HSE06+D3(BJ) run on Sb4S3Te3 (P2/m, #10), two-dimensional crystal, 3 layers thick (remark: doubtful: the cells may differ in a second way, such as a distortion that only some of them made, so their differences needn't come from the stated change) finished: calculated min. direct gap = 0.363 eV
TM run on HfBa2OS3(010) surface (Immm, #71), 5.0 Å thick film finished: calculated min. direct gap = 2.807 eV
HSE06 run on CdSr2Sb2(100) surface (Cmc21, #36), 7.1 Å thick film finished: calculated min. direct gap = 0.871 eV
LDA run on rubidium silver bismuth chloride(100) surface (I4/m, #87), 11.0 Å thick film finished: calculated min. direct gap = 2.072 eV